Calculated properties

non-crystalline In–Ga–Zn oxide with [In]:[Ga]:[Zn] = 2:3:1, O atom (bonded to 1 In and 3 Ga at 1.88 to 2.30 Å), quenched structure 3, no defects | r2SCAN with semicore states (remark: such values missed their lab check; a learned potential made the glass) | C_Q (e²qQ/h) of ¹⁷O 3.00 MHz
non-crystalline In–Ga–Zn oxide with [In]:[Ga]:[Zn] = 3:2:1, O atom (bonded to 3 Ga; 3.88 Å from the defect) at interstitial H (charge -1; as a hydroxyl; nearest metals Ga at 2.4 Å, In at 2.8 Å, In at 3.0 Å, In at 3.2 Å and Ga at 3.2 Å) | LAK on r2SCAN geometries (remark: such values missed their lab check; a learned potential made the glass; it may ionize in a larger cell; metals trap two of the electrons, and in HSE06 such forms are almost never as stable as charge +1; includes a lasting rearrangement of the glass) | C_Q (e²qQ/h) of ¹⁷O 4.90 MHz
amorphous In-Ga oxide (In:Ga = 1:5), O atom (bonded to 2 In and 1 Ga; 3.06 Å from the defect) at an O vacancy (charge +2; the missing O was bonded to 3 Ga; nearest metals Ga at 1.9 Å, Ga at 1.9 Å, Ga at 2.0 Å, Ga at 3.5 Å and Ga at 3.6 Å) | HSE06 on r2SCAN geometries (remark: such values missed their lab check; a learned potential made the glass) | C_Q (e²qQ/h) of ¹⁷O 5.80 MHz
non-crystalline In–Ga–Zn oxide with [In]:[Ga]:[Zn] = 10:1:1, O atom (neighbours In at 2.04 Å (which has 5 O), In at 2.11 Å (5 O), In at 2.14 Å (5 O); 2.62 Å from the defect) at an O vacancy (charge +2; the missing O was bonded to 4 In; nearest metals In at 2.1 Å, In at 2.4 Å, In at 2.4 Å, In at 2.7 Å and In at 3.6 Å) | LAK on r2SCAN geometries (remark: such values missed their lab check; a learned potential made the glass) | C_Q (e²qQ/h) of ¹⁷O 3.76 MHz | electric field gradient asymmetry parameter 0.89